Calculated properties

Q: What does r²SCAN give for a Ga atom (bonded to 4 O; 3.98 Å from the defect) at an O vacancy holding one H (charge +1; as H on metal; the missing O was bonded to 2 Ga and 2 Zn; nearest metals Ga at 2.2 Å, Zn at 2.4 Å, Ga at 2.4 Å, Zn at 2.6 Å and Ga at 3.5 Å) in a-GaZnO (Ga:Zn = 2:1) (remark: not checked against measurements; a learned potential made the glass; without the cell's charged background, about 0.2 eV higher per unit of positive charge; with the core hole its sign may differ)?
A: The initial-state chemical shift of the Ga 1s binding energy from its mean in the defect-free film is -0.01 eV and the initial-state ΔBE(Ga 1s) vs. the same atom without the defect is -0.44 eV.

Q: What does r²SCAN+rVV10 with HSE06 band edges give for interstitial palladium (Pdᵢ) in ordered Mg₀.₇₅Cd₀.₂₅Te (space group P4̄3m) (atomically ordered alloy) (remark: a lower state may be missing; spin-orbit coupling matters here, and is left out; less sure for a partly filled d or f shell; the host's gap may be too narrow)?
A: The (+1/0) level relative to the valence band maximum is 0.57 eV and the (+1/0) level's depth below the conduction band minimum is 2.18 eV.

Task: estimate the r²SCAN+rVV10 result for the reaction C-C + HBr → C-Br + H-C of one molecule with one C-C bond in hydrogenated amorphous carbon (a-C:H) with 36% H (modelled as C96H54) (at one 1.57 Å bond picked as typical, with the attacked C bonded to 1 H and 3 C, and the leaving C to 4 C at angles of 98°, 104° and 121° to the bond) (remark: barely checked against measurements; the glass is a bond-switching model; probably about 0.2 eV too low, to judge by coupled cluster on molecules; the highest of 2 saddles; the product is barely a minimum).
Answer: saddle-point energy (isolated molecule + pristine glass taken as zero) 4.11 eV and transition-state energy above the molecule's lowest state beside the bond 2.73 eV

Q: What does HSE give for carbon substituting for silicon next to germanium substituting for silicon (C(Si)–Ge(Si)) in beta-trisilicon tetranitride (charge -1, spin 1/2, about C1 symmetry, nucleus: Si with 4 N at 1.73 to 1.77 Å, 2.99 Å from the atom with the most spin)?
A: The N↑ − N↓ in the atom's Voronoi cell is 0.022 electrons, the integrated s spin density inside the atomic PAW sphere is 0.008 electrons, the p-projected spin magnetization within the atom's PAW sphere is 0.011 electrons and the d-projected spin magnetization within the atom's PAW sphere is 0.002 electrons.

Task: estimate the r²SCAN result for aluminium arsenide (AlAs) (space group F4̄3m) (pure shear stress on the (110) plane in the [001] direction).
Answer: minimum eigenvalue of the acoustic tensor at 28% shear strain 1.6 GPa

Q: What does r²SCAN-D4/SMD//B3LYP-D4 give for the aqueous cleavage of the Si-C bond of Si(OH)3-CH2F (a cluster model of a low-k film, as made or after a plasma) by OH⁻ (3 further explicit waters, etchant at 1 mol/L, associative path) (remark: this method missed its lab check)?
A: The Gibbs free energy of activation ΔG‡ at 25 °C for the greatest climb from the reactants or any previously reached minimum is 106.4 kJ mol⁻¹ and the log10(k_Eyring/s⁻¹) per bond at 25 °C with 1 mol/L etchant is -5.8.

Task: estimate the RPBE//r²SCAN+rVV10 result for the etch step (*P)2(*PH)GaBr → the surface without it + GaBr(g) (GaBr leaving; once the site has reacted with 1 HBr) on GaP (110) surface, no adsorbates (1.25 nm^2 surface supercell) (remark: not checked against measurements).
Answer: ΔE_rxn (to separated products) 1.89 eV and desorption energy of the gaseous reaction product 0.55 eV

Q: What does r²SCAN+rVV10 give for the etch step *AlCl + Cl2(g) → *AlCl-Cl + Cl (on 1 Al), where Cl is shared with Al (Cl2 splitting its Cl-Cl bond; once the site has reacted with 1 Cl2) on bare (101̄0)-oriented AlN substrate (supercell cross-section 0.93 nm²) (remark: the product is barely a minimum)?
A: The interatomic distance between the newly bonded Al and Cl atoms in the product is 2.48 Å.

Q: What does r²SCAN ΔSCF on r²SCAN+rVV10 geometries give for an O atom (bonded to C) of intact adsorbed Co(CO)3(NO) on clean Mo(110) (surface concentration Γ = 0.89 nm⁻²) (remark: its lab check passed, but had no case like this; a charge-transfer final state, so the main line may lie higher)?
A: The O 1s BE (vs. EF, one-point calibration to experiment) is 532.43 eV.

Task: estimate the LAK on r²SCAN geometries result for an O atom (bonded to 3 Ga and 1 Zn; 2.42 Å from the defect) at interstitial H (charge -1; as H on metal; nearest metals Ga at 1.6 Å, Ga at 1.6 Å, Ga at 2.5 Å, Ga at 3.1 Å and Ga at 3.3 Å) in amorphous multicomponent oxide with In, Ga and Zn cations in a mole ratio of 1:4:1 (remark: such values missed their lab check; a learned potential made the glass; usually not the lowest form at this charge; includes a lasting rearrangement of the glass; the sign means little, as η is near 1).
Answer: C_Q (e²qQ/h) of ¹⁷O 2.17 MHz

Task: estimate the r²SCAN result for an O atom (bonded to 4 Zn; 3.16 Å from the defect) at an O vacancy holding one H (charge -1; as H on metal; the missing O was bonded to 1 In and 3 Zn; nearest metals Zn at 1.6 Å, Zn at 1.9 Å, In at 2.1 Å, Zn at 2.5 Å and Zn at 3.1 Å) in amorphous In-Zn oxide (In:Zn = 1:5) (remark: not checked against measurements; a learned potential made the glass; it may ionize in a larger cell; metals trap two of the electrons, and in HSE06 such forms are almost never as stable as charge +1; without the cell's charged background, about 0.2 eV higher per unit of positive charge; with the core hole its sign may differ).
Answer: initial-state chemical shift of the O 1s binding energy from its mean in the defect-free film 0.01 eV and initial-state ΔBE(O 1s) vs. the same atom without the defect -0.01 eV

Task: estimate the r²SCAN+rVV10//rev-vdW-DF2 result for the reaction RhCp(CO)2* → RhCp(CO)* + CO* on Rh(111) precovered with 5.7 CO per nm² (1.57 nm² cell) (remark: the same calculation in rev-vdW-DF2 missed its lab check on clean surfaces' barriers; the slab's lower magnetic state isn't used; the clean surface's value is doubtful).
Answer: coverage-induced shift of the transition-state energy from its clean-surface value, both relative to the gas phase -0.32 eV

Q: What does RPBE on r²SCAN geometries give for Ag impurity in Ru₂Al₃ (space group I4/mmm) (chemical potentials bounded by the elemental phases or spontaneous vacancy formation, competing compounds not considered) (remark: the same calculation in r2SCAN missed its lab check; this route is in doubt)?
A: The equilibrium activation energy for diffusion by the Ru vacancy mechanism, relative to its most stable site (Ru-rich limit) is 5.27 eV, the equilibrium Ea for Al-vacancy-assisted diffusion from the ground-state site, Ru-rich is 2.55 eV, the equilibrium Ea for Ru-vacancy-assisted diffusion from the ground-state site, Al-rich is 3.51 eV and the equilibrium activation energy for diffusion by the Al vacancy mechanism, relative to its most stable site (Al-rich limit) is 6.40 eV.

Q: What does r²SCAN+rVV10 give for the reaction Sb2(g) → Sb2* (adsorption of a growth species) on adsorbate-free InP(001)-2×4 with mixed dimers (slab area 2.77 nm² per cell) (remark: a bond of the slab itself opens)?
A: The shortest bond from the adsorbed Sb to the surface's In is 2.74 Å.

Task: estimate the r²SCAN result for oxygen interstitial near the heterointerface of an amorphous La₂O₃ film on amorphous SiO₂ (3.3 Å deep in the a-La₂O₃ layer measured from interface 1, with bonds to 3 La and 1 O when charged 0, and to 4 La when charged -2) (remark: one site in one model; a metastable level in HSE06; the defect moves or rebonds away from this site; the same calculation in HSE06 missed its lab check).
Answer: E(0/-1) − EV, with EV of amorphous La₂O₃ 1.35 eV

Task: estimate the r²SCAN on HSE06 geometries result for beryllium substituting for carbon (Be(C)) in 4H-carborundum (4H polytype, charge +3, spin 1/2, on the quasi-cubic site of C, about C1 symmetry, nucleus: C with 4 Si at 1.85 to 1.89 Å, 1.85 Å from the atom with the most spin).
Answer: N↑ − N↓ in the atom's Voronoi cell 0.041 electrons

Task: estimate the r²SCAN+rVV10 result for a cluster of 4 Re atoms on a 1L h-BN sheet (most stable structure that is 3D or stands on the surface).
Answer: shortest Re-Re distance in the cluster 2.22 Å, closest contact with a surface N atom 2.30 Å, total Bader charge of the cluster 0.11 e, total Hirshfeld spin moment of the cluster 1.9 Bohr magnetons and cluster–support adhesion energy, E_adh (gas-phase cluster fixed in the adsorbed geometry as reference, positive for binding) 1.36 eV

Q: What does rev-vdW-DF2 with spin-orbit coupling give for monolayer ZrS2 on a polar monolayer of CuInP2Se6 (√3×√3 on 1×1 cells, rotated by 30°, the polar layer strained to fit, the polar layer's dipole towards ZrS2, which lies on its side with the Cu) (remark: not checked against measurements; rough, as the gap is nearly or fully closed)?
A: The minus the ionization energy referenced to the upper vacuum level, at Γ of the folded supercell zone is -5.576 eV, the layer-projected weight of the valence band maximum (VBM) on layer 1 from the bottom is 100 %, the layer-projected weight of the valence band maximum (VBM) on layer 2 from the bottom is 0.00 %, the CBM energy w.r.t. the top-side vacuum level, at M of the supercell BZ is -5.495 eV, the contribution of layer 1 from the bottom to the conduction band minimum is 3 % and the contribution of layer 2 from the bottom to the conduction band minimum is 97 %.

Q: What does r²SCAN on HSE06 geometries give for an iron substitutional (Fe(Ge)) in germanium-I (at the measured lattice, charge -2, spin 2, about D2d symmetry, nucleus: Ge with 4 Ge at 2.44 to 2.45 Å, 6.18 Å from the atom with the most spin, mean of 8 alike)?
A: The N↑ − N↓ in the atom's Voronoi cell is 0.015 electrons.

Task: estimate the rev-vdW-DF2 result for atomic H adsorbed on Al/Ni-terminated NiAl(110) precovered with 12.8 H per nm² (0.94 nm² cell).
Answer: shortest adsorbate-to-substrate H–Ni bond distance 1.59 Å and shortest adsorbate-to-substrate H–Al bond distance 1.96 Å

Q: What does HISS give for calcium substituting for gallium next to cadmium substituting for gallium (Ca(Ga)–Cd(Ga)) in wurtzite gallium mononitride (total spin moment of 0 μB in the 0 charge state and 1 μB in the -1 charge state) (remark: the spin is unsure; may be a broken-symmetry spin state; such values missed their lab check)?
A: The vertical emission energy for radiative electron capture at charge state 0 is 2.56 eV, the vertical electron photoionization energy of the defect in charge state -1 is 3.99 eV, the Eem for hole capture at q = -1 (vertical, if radiative) is 0.06 eV and the vertical optical transition energy for hole ionization at q = 0 is 1.50 eV.

Task: estimate the DLPNO-CCSD(T)/CBS//B3LYP-D4 plus ωB97M-V/SMD solvation result for the reaction of NH₂OH with SiH₂(OH)(AsH₂) in water to give SiH₂(OH)(ONH₂) and AsH₃ (1 mol dm⁻³ in pure water, undissociated forms, no explicit solvent) (remark: checked against only a few measurements).
Answer: change in Gibbs energy on reaction at 25 °C -69.3 kJ mol⁻¹

Task: estimate the HSE06 on r²SCAN geometries result for an O atom (bonded to 1 In and 2 Ga; to 1 In and 3 Ga without the defect; 3.13 Å from the defect) at an O vacancy (charge 0; the missing O was bonded to 3 Ga; nearest metals Ga at 1.5 Å, Ga at 2.0 Å, Ga at 2.1 Å, In at 3.5 Å and Ga at 3.7 Å) in a-InGaO (In:Ga = 1:5) (remark: such values missed their lab check; a learned potential made the glass).
Answer: C_Q (e²qQ/h) of ¹⁷O 3.58 MHz

Task: estimate the DD-r²SCAN result for sulfur substituting for oxygen next to zirconium substituting for silicon (S(O)–Zr(Si)) in α-quartz silicon(IV) oxide (net magnetization 1 μB (q = +3), 0 μB (q = +2), metastable geometry for q = +2) (remark: it has rearranged away from the named sites; an unsure charge correction; one vibration describes it poorly; such values missed their lab check).
Answer: SHR in charge state +3, from the geometry of charge state +2 75, effective mode energy in charge state +3, one-dimensional +3/+2 configuration coordinate 23 meV, SHR in charge state +2, from the geometry of charge state +3 51, effective mode energy in charge state +2, one-dimensional +3/+2 configuration coordinate 25 meV, luminescence band width at 0 K for capture of an electron by the defect with charge +3 0.50 eV and photoluminescence linewidth at 0 K for recombination of a valence-band hole with the defect in charge state +2 0.52 eV

Q: What does r²SCAN+rVV10//rev-vdW-DF2 give for the reaction HfCpCl3(g) + SiH3CH3(g) → HfSi(s) + 8/7 CpH(g) + 2/7 CH4(g) + 3 HCl(g) (remark: this method missed its lab check, putting depositions too far uphill)?
A: The reaction energy (electronic) is 4.72 eV, the thermodynamic driving force as ΔG of reaction at 200 °C, each gas at 1 bar is 3.24 eV, the thermodynamic driving force as ΔG of reaction at 300 °C, each gas at 1 bar is 2.95 eV and the thermodynamic driving force as ΔG of reaction at 400 °C, each gas at 1 bar is 2.67 eV.

Q: What does r²SCAN+rVV10//rev-vdW-DF2 give for the splitting of surface-bound CCHCHCHCC into surface-bound CHCHCHC and C2 on the Si-terminated (210) face of TiSi (b shortest, a longest) (remark: not checked against measurements)?
A: The reaction energy with each species adsorbed separately is 0.02 eV.

Q: What does LAK ΔSCF on r²SCAN geometries give for an O atom (of a hydroxyl; neighbours Zn at 2.02 Å (which has 4 O), Zn at 2.06 Å (4 O), Zn at 2.07 Å (2 O); H at 1.017 Å; 1.02 Å from the defect) at interstitial H (charge -1; as a hydroxyl; nearest metals Zn at 2.5 Å, Zn at 2.5 Å, Zn at 2.6 Å, Zn at 2.6 Å and Zn at 2.9 Å) in a-GaZnO (Ga:Zn = 1:5) (remark: a learned potential made the glass; it may ionize in a larger cell; metals trap two of the electrons, and in HSE06 such forms are almost never as stable as charge +1; includes a lasting rearrangement of the glass; without the cell's charged background, about 0.2 eV higher per unit of positive charge)?
A: The O 1s chemical shift in binding energy, referenced to the average of all O sites in the defect-free film is 0.76 eV.

Task: estimate the HSE result for Si on Al's site near the interface of Al2O3 on Si(001) (2.5 Å from the lower Si(001) interface (interface 2) into the amorphous Al₂O₃, bonded to 4 O atoms) (remark: one site in one model).
Answer: net spin magnetic moment in charge state +1 0.00 Bohr magnetons, closest-neighbor bond length of the Si atom, to O, charge state +1 1.594 Å and IAO charge of the Si atom, charge state +1 1.80 e

Q: What does rev-vdW-DF2//r²SCAN+rVV10 give for dicobalt hexacarbonyl tert-butylacetylene adsorbed on bare Si0.5Ge0.5(100), with buckled dimers (p(2×2)) (undissociated, 0.41 molecules/nm²) (remark: the same calculation in r2SCAN+rVV10 missed its lab check; partly dissociated, with a bond stretched by over 18%; one random arrangement of the alloy)?
A: The adsorption energy, defined as E(adsorbate/surface) − E(surface) − E(free adsorbate) is -2.29 eV.

Q: What does DD-PBE0 on HSE06 geometries give for indium substituting for gallium next to magnesium substituting for gallium (In(Ga)–Mg(Ga)) in monoclinic gallium sesquioxide (charge +1, spin 1, on the Ga site with 6 O at a mean 2.00 Å and the Ga site with 6 O at a mean 2.00 Å, about C1 symmetry)?
A: The total spin-up minus spin-down population of the Ga atoms is -0.03 electrons, the total spin-up minus spin-down population of the In atoms is 0.00 electrons, the total spin-up minus spin-down population of the Mg atoms is -0.01 electrons and the total spin-up minus spin-down population of the O atoms is 2.04 electrons.

Q: What does HSE give for interstitial boron (Bᵢ) in dysprosium sesquioxide (Dy₂O₃) (space group Ia3̄) (remark: a lower state may be missing; a charge may not be stable; the host's gap may be too narrow; this method missed its lab check; 4f levels left out)?
A: The (0/-1) level relative to the valence band maximum is 4.87 eV, the (0/-1) level's depth below the conduction band minimum is 0.59 eV, the (-1/-2) level relative to the valence band maximum is 5.05 eV, the (-1/-2) level's depth below the conduction band minimum is 0.41 eV, the (-2/-3) level relative to the valence band maximum is 5.45 eV and the (-2/-3) level's depth below the conduction band minimum is 0.01 eV.

Q: What does r²SCAN give for columbium (Nb) (space group Im3̄m) (tensile loading in the [111] direction, uniaxial stress state)?
A: The true stress in tension at 1% strain is 0.40 GPa, the true stress in tension at 2.5% strain is 1.16 GPa, the true stress in tension at 3.8% strain is 1.59 GPa, the true stress in tension at 4.4% strain is 1.69 GPa, the true stress in tension at 5% strain is 1.73 GPa and the true stress in tension at 7.5% strain is 3.40 GPa.